Calculated properties

compound & space group & system & method & remark & result \\
\hline
gas-phase electron-impact dissociative ionization AlCl(SH) + e⁻ → Cl⁺ + Al(SH) + 2e⁻ & - & - & r2SCAN-D4//ωB97X-D3(BJ) & not checked against measurements & thermochemical threshold at 0 K 16.67 eV \\
amorphous form of InGaZnO$_4$ & - & O atom (bonded to 2 In and 2 Zn; 3.24 Å from the defect) at an O vacancy (charge +2; the missing O was bonded to 1 In and 3 Zn; nearest metals Zn at 2.0 Å, In at 2.2 Å, Zn at 2.4 Å, Zn at 2.7 Å and Zn at 3.3 Å) & r2SCAN meta-GGA & such values missed their lab check; a learned potential made the glass; includes a lasting rearrangement of the glass & ¹⁷O quadrupolar coupling constant C_Q 2.44 MHz; quadrupole asymmetry parameter η 0.64 \\
wurtzite ZnO containing 50 at.% cadmium relative to total cations & - & stress-free, one quasi-random Zn24Cd24O48 cell & DFT-LDA & not checked against measurements & unit-cell edge length a 3.371 Å; lattice parameter c 5.373 Å \\
vacant N site near the interface of Si$_3$N$_4$ on both polar faces of GaN & - & 5.3 Å into the amorphous Si3N4 from interface 2, the N face, (000-1), of GaN against Si3N4, at a site bonded to 3 Si & TASK & one site in one model; a metastable level in HSE06; the glass itself may hold the carrier; includes a wider rearrangement of the stack; the defect moves or rebonds away from this site; the same calculation in HSE06 missed its lab check & (+2/+1) charge transition level above the VBM of GaN 0.85 eV \\
gas-phase dissociation SnMe3(OMe)⁻ → SnMe2(OMe) + CH3⁻ & - & - & ωB97M-V//ωB97X-D3(BJ) & not checked against measurements; the ion is at best metastable & ΔE$_{diss}$(0 K) 2.53 eV \\
RuH$_2$(PF$_3$)$_3$* → RuH$_2$(PF$_3$)$_2$* + PF$_3$* on Al-terminated RuAl(100) & - & - & rev-vdW-DF2 & this method missed its lab check & forward activation barrier from the adsorbed reactant 0.38 eV \\
W_Si defect 1.4 Å beneath the Si-terminated MnP-type RhSi(011) surface & - & axes b < a < c & r2SCAN+rVV10 on rescaled rev-vdW-DF2 geometries & the same calculation in rev-vdW-DF2 missed its lab check on pure metals; a whole plane shifted sideways, so it may depend on the slab's size & substitution energy of W for Si relative to bulk W and bulk Si 3.45 eV \\
the reaction Ru(cymene)(tmm)* + O* → Ru(cyclo[C(CH(CH3)2)CHCHC(CH2)CHCH])(tmm)* + OH* on Ru(0001) & - & cymene: p-cymene, tmm: trimethylenemethane & r2SCAN+rVV10//rev-vdW-DF2 & this method puts whole depositions too far uphill & reaction energy for separately adsorbed reactants and products -2.80 eV \\
alpha-germanium monotelluride & R3m, rhombohedral & substitutional bismuth impurity at the germanium site (BiGe), with the pure elements as reservoirs & rev-vdW-DF2 with HSE06 band edges & not checked against measurements & formation energy for E$_F$ in the middle of the band gap 0.43 eV; lowest-formation-energy charge state at midgap 1 e \\
intermediate in the aqueous cleavage of the Zn-O bond of Zn(OH)(H2O)2-OZn(OH)(H2O)2 (a cluster model of an oxide of In, Ga, Zn or Sn, such as IGZO or ITO) by HCl & - & 3 further explicit waters, etchant at 1 mol/L, its parts already together, a path on which the metal first binds the new group; at this point: with the bond whole and a new group other than water on the metal & ωB97M-V/SMD//B3LYP-D4 & - & Zn–O(leaving group) Wiberg bond index 0.16; IAO partial charge of the central Zn 1.50 e; IAO charge on the leaving O -1.17 e; Wiberg bond order of the new Zn–Cl bond 0.27 \\
the reaction SiClI* → SiCl* + I* on Ni-terminated δ-Ni2Si(100) (axes b < a < c) & - & - & RPBE//rev-vdW-DF2 & an adsorbate has partly split; the saddle has no imaginary mode on a rigid slab & forward activation barrier from the adsorbed reactant 0.34 eV \\
triclinic BiPd$_2$O$_4$ & P$\bar{1}$, triclinic & r2SCAN structure, axes a < b < c & r2SCAN with spin–orbit coupling + Boltzmann transport with a constant mean free path & the same calculation in r2SCAN missed its lab check; it has a gap, or nearly one, in some functional, so may be no metal; so anisotropic that a polycrystal's value can lie far from the mean & Hall carrier concentration n$_H$ at 295 K (from the magnitude of the mean R$_H$) 0.260 ×10²² cm⁻³; Hall mobility at 295 K divided by the mean free path in nm 3.71 cm2/V·s \\
the reactant complex of the gas-phase ligand exchange IrCp(CO)2 + Al(CH3)3 → Ir(CH3)(CO)2 + Al(CH3)2Cp & - & singlet & PBE0-D3(BJ)//ωB97X-D3(BJ) & not checked against measurements & enthalpy change from the free reactants at 298 K -62.8 kJ mol⁻¹ \\
free pair of neutral sodium and xenon atoms & - & lowest electronic state found, spin-unrestricted & scalar-relativistic r2SCAN & - & ⟨S²⟩ value at R = 1.2 Å 0.75; ⟨S²⟩ value at R = 1.3 Å 0.75; ⟨S²⟩ value at R = 1.4 Å 0.75; ⟨S²⟩ value at R = 1.5 Å 0.75; ⟨S²⟩ value at R = 1.6 Å 0.75; ⟨S²⟩ value at R = 1.8 Å 0.75 \\
wurtzite zinc(II) oxide & - & substitutional arsenic impurity at the oxygen site (AsO), charge 0, spin 1/2, about Cs symmetry, nucleus: Zn with 3 O at 1.96 to 1.98 Å and 1 As at 2.35 Å, 2.35 Å from the atom with the most spin & PBEsol on HSE06 geometries & the isotropic part lacks core polarization & isotropic hyperfine coupling constant of ⁶⁷Zn 5.37 MHz; axial component (A∥ − A$_{iso}$)/2 of the ⁶⁷Zn hyperfine tensor 4.64 MHz \\
Ga(CH$_3$)$_3$ + SiHCl$_3$ → Ga(SiCl$_3$)(CH$_3$)$_2$ + CH$_4$ silylation transition state in the gas phase & - & singlet path & ωB97X-D3(BJ) & - & magnitude of the imaginary vibrational frequency 1342 cm^-1; d(Ga–H) of the additional bond between the reactants 1.69 Å; Ga-H Mayer bond order (extra bond between the reactants) 0.25; q$_{Hirshfeld}$ (first reactant fragment) 0.09 e \\